When aluminum at the titanium position neighboring hydrogen in an interstitial position in tetragonal SrTiO3 (#140) (charge 0, atom: Al with 6 O at 1.86 to 1.95 Å, part of the defect) is calculated with r2SCAN ΔSCF (remark: such values missed their lab check, which had only other elements), the Al 2p XPS chemical shift vs. Al on the Ti site (q = -1) is 0.08 eV, the initial-state contribution to the Al 2p core-level shift relative to substitutional Al on the Ti site in charge state -1 is 0.05 eV and the Al 2p XPS shift due to final-state effects (referenced to aluminum substituting for titanium in the -1 charge state) is 0.03 eV.
We ran PBEsol ΔSCF on r2SCAN geometries on carbon at the nitrogen position neighboring zirconium at the aluminum position in 2H-AlN (charge 0, atom: Al with 3 N at 1.90 Å and 1 C at 1.92 Å, 1.9 Å from the defect) (remark: such values missed their lab check, which had only other elements) and found that its change in aluminum 2p binding energy from its perfect-crystal value is -0.54 eV.
When an Al atom (bonded to 6 O at 1.76 to 2.17 Å; bonded to the added O; 3.6 Å into the amorphous Al2O3 from the electrode's outer plane) at interstitial O (1.4 Å outside the electrode's outer plane) in a stack of W(110)–amorphous Al2O3–W(110) junction with O added at an areal density of 6.2 nm⁻² is calculated with LAK ΔSCF on r2SCAN geometries (remark: atoms' shifts narrowly missed their lab check; one small model of the interface; the stack has a lower, rebuilt form; the frozen core made Al's shifts 12% off in test molecules), the ΔEB(Al 2p) relative to the same atom in the defect-free system is -0.15 eV.
We ran HSE06 ΔSCF on an Al atom (bonded to 4 O at 1.72 to 1.80 Å; 2.0 Å from the defect's centre; 3.2 Å into the amorphous Al2O3 from the interface) at an O vacancy with added 2 H (charge +4; 2.4 Å into the amorphous Al2O3 from the interface) in a stack of bilayer of a-Al2O3 on top of a-SiO2 (remark: atoms' shifts narrowly missed their lab check; one small model of the interface; includes a wider rearrangement of the stack; an unsure alignment; atoms move off their sites; the passivant doesn't stay bonded at the defect; the frozen core made Al's shifts 12% off in test molecules) and found that its ΔEB(Al 2p) relative to the same atom in the defect-free system is 2.33 eV.
When an Al atom (bonded to 1 H at 1.67 Å and 3 O at 1.73 to 1.77 Å; bonded to the added H; 0.4 Å into the amorphous Al2O3 from the interface) at an O vacancy with added H (charge +1; 0.8 Å into the amorphous In3GaZn2O8 from the interface) in a stack of bilayer of a-Al2O3 on top of a-In3GaZn2O8 is calculated with r2SCAN ΔSCF on HSE06 geometries (remark: atoms' shifts narrowly missed their lab check; one small model of the interface; the frozen core made Al's shifts 12% off in test molecules), the ΔEB(Al 2p) relative to the same atom in the defect-free system is 0.49 eV.
We ran PBEsol ΔSCF on r2SCAN geometries on chlorine at the oxygen position neighboring zinc at the aluminum position in α-Al2O3 (charge 0, atom: Al with 5 O at 1.78 to 2.01 Å and 1 Cl at 2.13 Å, 2.1 Å from the defect) (remark: such values missed their lab check, which had only other elements) and found that its change in aluminum 2p binding energy from its perfect-crystal value is 0.01 eV.
We ran LAK ΔSCF on r2SCAN geometries on an Al atom (bonded to 1 O at 1.93 Å and 7 Ti at 2.74 to 3.10 Å; 3.1 Å from the defect's centre; in the electrode's outer plane) at a Ti vacancy (in the electrode's outer plane) in a stack of amorphous HfO2 sandwiched between Ti3AlC(001) electrodes (remark: atoms' shifts narrowly missed their lab check; one small model of the interface; the stack's own moments are left out; the frozen core made Al's shifts 12% off in test molecules) and found that its Al 2p core-level shift relative to the mean binding energy inside the defect-free electrode is 0.25 eV.
When an Al atom (bonded to 1 Ga at 2.39 Å and 3 As at 2.46 to 2.47 Å; bonded to the added Ga; 3.5 Å into the Al0.25Ga0.75As from the interface) at Ga on As's site (charge -2; 5.0 Å into the Al0.25Ga0.75As from the interface) in a stack of fully strained Al0.25Ga0.75As on (001) GaAs is calculated with HSE06 ΔSCF (remark: atoms' shifts narrowly missed their lab check; one small model of the interface; the alloy is an ordered stand-in; the frozen core made Al's shifts 12% off in test molecules), the Al 2p XPS chemical shift relative to the average binding energy inside defect-free Al0.25Ga0.75As is -1.37 eV.
When an Al atom (bonded to 4 O at 1.75 to 1.82 Å; 1.3 Å from the defect's centre; 0.1 Å into the amorphous InGaZnO4 from the interface) at an O vacancy with added 2 Cl (charge 0; 0.9 Å into the amorphous InGaZnO4 from the interface) in a stack of bilayer of a-Al2O3 on top of a-InGaZnO4 is calculated with PBEsol ΔSCF on HSE06 geometries (remark: atoms' shifts narrowly missed their lab check; one small model of the interface; includes a wider rearrangement of the stack; the frozen core made Al's shifts 12% off in test molecules), the ΔEB(Al 2p) relative to the same atom in the defect-free system is 0.40 eV, the ΔEB^initial(Al 2p) vs. the same atom without the defect is 0.41 eV and the Al 2p chemical shift due to final-state effects, relative to the same atom in the defect-free system is -0.01 eV.
When an Al atom (bonded to 3 O at 1.68 to 1.92 Å and 1 F at 1.77 Å; bonded to the added F; 2.5 Å into the amorphous Al2O3 from the interface) at an O dangling bond (backed by two Al) with F in place of the O (charge 0; 2.0 Å into the amorphous Al2O3 from the interface) in a stack of 1L MoS2 covered by amorphous Al2O3 is calculated with PBEsol ΔSCF on HSE06+D3(BJ) geometries (remark: atoms' shifts narrowly missed their lab check; one small model of the interface; the frozen core made Al's shifts 12% off in test molecules), the ΔEB(Al 2p) relative to the same atom in the defect-free system is 0.28 eV, the ΔEB^initial(Al 2p) vs. the same atom without the defect is 0.21 eV and the Al 2p chemical shift due to final-state effects, relative to the same atom in the defect-free system is 0.07 eV.
We ran PBEsol ΔSCF on HSE06 geometries on an Al atom (bonded to 5 O at 1.82 to 1.92 Å; 4.6 Å from the defect's centre; 2.2 Å into the amorphous Al2O3 from the interface) at an O vacancy with added H (charge +3; 2.6 Å into the amorphous Al2O3 from the interface) in a stack of amorphous Al2O3 on amorphous InGaZn4O7 (remark: atoms' shifts narrowly missed their lab check; one small model of the interface; includes a wider rearrangement of the stack; atoms move off their sites; the passivant doesn't stay bonded at the defect; the frozen core made Al's shifts 12% off in test molecules) and found that its ΔEB(Al 2p) relative to the same atom in the defect-free system is 0.92 eV, its ΔEB^initial(Al 2p) vs. the same atom without the defect is 0.86 eV and its Al 2p chemical shift due to final-state effects, relative to the same atom in the defect-free system is 0.06 eV.
We ran HSE06 ΔSCF on r2SCAN geometries on aluminum at the lanthanum position neighboring zirconium at the lanthanum position in A-La2O3 (charge -1, atom: Al with 4 O at 1.77 to 1.83 Å, 1 Zr at 3.17 Å and 2 La at 3.23 Å, part of the defect) (remark: such values missed their lab check, which had only other elements) and found that its Al 2p XPS chemical shift vs. Al on the La site (q = 0) is -0.25 eV.
We ran PBEsol ΔSCF on r2SCAN geometries on antimony at the aluminum position in rhombohedral perovskite LaAlO3 (charge +2, atom: Al with 6 O at 1.87 to 1.93 Å, 3.8 Å from the defect) (remark: such values missed their lab check, which had only other elements) and found that its change in aluminum 2p binding energy from its perfect-crystal value is 0.30 eV.
When an Al atom (bonded to 1 O at 1.81 Å and 3 N at 1.89 to 1.91 Å; bonded to the added O; 1.7 Å into the Al0.25Ga0.75N from the interface at the N face (000-1) of Al0.25Ga0.75N) at an N dangling bond (backed by two Ga and one Al) with O in place of the N (charge 0; 1.2 Å into the Al0.25Ga0.75N from the interface at the N face (000-1) of Al0.25Ga0.75N) in a stack of Al2O3 film on the Al0.25Ga0.75N(0001) substrate is calculated with PBEsol ΔSCF on HSE06 geometries (remark: atoms' shifts narrowly missed their lab check; one small model of the interface; the glass has partly ordered; the frozen core made Al's shifts 12% off in test molecules), the Al 2p XPS chemical shift relative to the average binding energy inside defect-free Al0.25Ga0.75N is 0.39 eV, the initial-state contribution to the Al 2p core-level shift relative to the mean line position inside defect-free Al0.25Ga0.75N is 0.24 eV and the Al 2p core-level shift due to final-state screening, measured from the interior average of the Al0.25Ga0.75N with the defect absent is 0.15 eV.
When an Al atom (bonded to 4 O at 1.71 to 1.81 Å; 2.5 Å from the defect's centre; 0.7 Å into the amorphous Al2O3 from the interface) at an O vacancy (charge +2; 1.9 Å into the amorphous Al2O3 from the interface) in a stack of non-crystalline Al2O3 on (001)-oriented In2O3 in the bixbyite structure is calculated with PBEsol ΔSCF on HSE06 geometries (remark: atoms' shifts narrowly missed their lab check; one small model of the interface; includes a wider rearrangement of the stack; the frozen core made Al's shifts 12% off in test molecules), the Al 2p binding energy shift relative to the average inside the defect-free amorphous Al2O3 is -0.49 eV, the Al 2p core-level shift in the initial-state approximation, relative to the average for atoms inside the amorphous Al2O3 in the absence of the defect is -0.30 eV and the final-state contribution to the Al 2p core-level shift relative to the mean line inside defect-free amorphous Al2O3 is -0.19 eV.
When Ag on Zn's site next to Al on Zn's site in wurtzite ZnO (P63mc) (charge 0, atom: Al with 4 O at 1.74 to 1.80 Å, part of the defect) is calculated with r2SCAN ΔSCF (remark: such values missed their lab check, which had only other elements), the Al 2p XPS chemical shift vs. Al on the Zn site (q = +1) is -0.57 eV, the initial-state contribution to the Al 2p core-level shift relative to substitutional Al on the Zn site in charge state +1 is -0.56 eV and the Al 2p XPS shift due to final-state effects (referenced to aluminum substituting for zinc in the +1 charge state) is -0.01 eV.
When an Al atom (bonded to 4 O at 1.76 to 1.86 Å; 2.1 Å from the defect's centre; 2.2 Å into the amorphous Al2O3 from the interface at the Ga face (0001) of GaN) at an O vacancy with added 2 H (charge +2; 0.9 Å into the amorphous Al2O3 from the interface at the Ga face (0001) of GaN) in a stack of Al2O3 film on the GaN(0001) substrate is calculated with PBEsol ΔSCF on HSE06 geometries (remark: atoms' shifts narrowly missed their lab check; one small model of the interface; the glass has partly ordered; the frozen core made Al's shifts 12% off in test molecules), the Al 2p binding energy shift relative to the average inside the defect-free amorphous Al2O3 is 1.10 eV, the Al 2p core-level shift in the initial-state approximation, relative to the average for atoms inside the amorphous Al2O3 in the absence of the defect is 1.25 eV and the final-state contribution to the Al 2p core-level shift relative to the mean line inside defect-free amorphous Al2O3 is -0.15 eV.
We ran r2SCAN ΔSCF on Al on Zn's site next to interstitial H in zinc-blende ZnSe (F-43m) (charge 0, atom: Al with 1 H at 1.62 Å and 4 Se at 2.44 to 2.79 Å, part of the defect) (remark: such values missed their lab check, which had only other elements) and found that its Al 2p XPS chemical shift vs. Al on the Zn site (q = +1) is -1.07 eV, its initial-state contribution to the Al 2p core-level shift relative to substitutional Al on the Zn site in charge state +1 is -1.08 eV and its Al 2p XPS shift due to final-state effects (referenced to aluminum substituting for zinc in the +1 charge state) is 0.01 eV.
When Al on C's site next to Ge on C's site in C (Fd-3m) (charge +1, atom: Al with 9 C at 1.77 to 2.18 Å and 1 Ge at 2.25 Å, part of the defect) is calculated with PBEsol ΔSCF on r2SCAN geometries (remark: such values missed their lab check, which had only other elements; one k-point can split like atoms by about 0.3 eV), the Al 2p XPS chemical shift vs. Al on the C site (q = -1) is 4.90 eV.
We ran HSE06 ΔSCF on r2SCAN geometries on aluminum at the magnesium position neighboring a vacancy on the magnesium sublattice in cubic MgO (#225) (charge -1, atom: Al with 6 O at 1.90 to 2.07 Å, part of the defect) (remark: such values missed their lab check, which had only other elements) and found that its Al 2p XPS chemical shift vs. Al on the Mg site (q = +1) is -0.84 eV.
When beryllium at the aluminum position neighboring a vacancy on the arsenic sublattice in cubic AlAs (charge 0, atom: Al with 3 As at 2.46 to 2.50 Å, 2.2 Å from the defect) is calculated with HSE06 ΔSCF on r2SCAN geometries (remark: such values missed their lab check, which had only other elements; one k-point can split like atoms by about 0.3 eV), the change in aluminum 2p binding energy from its perfect-crystal value is 0.20 eV.
We ran r2SCAN ΔSCF on HSE06 geometries on an Al atom (bonded to 2 O at 1.74 to 1.78 Å and 1 C at 1.90 Å; 2.9 Å from the defect's centre; 0.4 Å into the amorphous Al2O3 from the interface at the C face (000-1) of 4H-SiC) at an O vacancy (charge +2; 1.8 Å into the amorphous Al2O3 from the interface at the C face (000-1) of 4H-SiC) in a stack of Al2O3/4H-SiC(0001) (remark: atoms' shifts narrowly missed their lab check; one small model of the interface; includes a wider rearrangement of the stack; atoms move off their sites; the frozen core made Al's shifts 12% off in test molecules) and found that its ΔEB(Al 2p) relative to the same atom in the defect-free system is 0.90 eV.
When aluminum at the yttrium position neighboring fluorine at the oxygen position in cubic Y2O3 (#206) (charge -1, on the Y site with 6 O at 2.25 to 2.33 Å, atom: Al with 3 O at 1.82 to 1.86 Å and 3 Y at 2.96 to 3.02 Å, part of the defect) is calculated with PBEsol ΔSCF on r2SCAN geometries (remark: such values missed their lab check, which had only other elements), the Al 2p XPS chemical shift vs. Al on the Y site (q = 0) is -1.51 eV.
We ran PBEsol ΔSCF on HSE06 geometries on an Al atom (bonded to 4 O at 1.71 to 1.81 Å; 1.9 Å from the defect's centre; 1.9 Å into the amorphous Al2O3 from the interface) at an O vacancy (charge +2; at the interface) in a stack of Al2O3 on cation-terminated In0.5Ga0.5As(001) (remark: atoms' shifts narrowly missed their lab check; one small model of the interface; the alloy is an ordered stand-in; the frozen core made Al's shifts 12% off in test molecules) and found that its Al 2p binding energy shift relative to the average inside the defect-free amorphous Al2O3 is 0.24 eV, its Al 2p core-level shift in the initial-state approximation, relative to the average for atoms inside the amorphous Al2O3 in the absence of the defect is 0.42 eV and its final-state contribution to the Al 2p core-level shift relative to the mean line inside defect-free amorphous Al2O3 is -0.18 eV.